Calculated properties

formula; space group; system; theory; ΔE_H (RPBE) [eV]
Rh5In4Al; Cmmm; (010) surface; RPBE; -0.21
Pt10As3Te17; P1; (0 0 1) surface; RPBE; -0.03